| formula | space group | method | remark | effective mass of electrons [m0] |
|---|---|---|---|---|
| ordered Ta0.75Nb0.25CoGe | P-43m, no. 215 | OFR2 | - | 1.58 |
| Sr2Au2SSeF2 | P4mm, no. 99 | GGA-PBEsol | doubtful: the gap is so narrow that the bands may be inverted | 0.18 |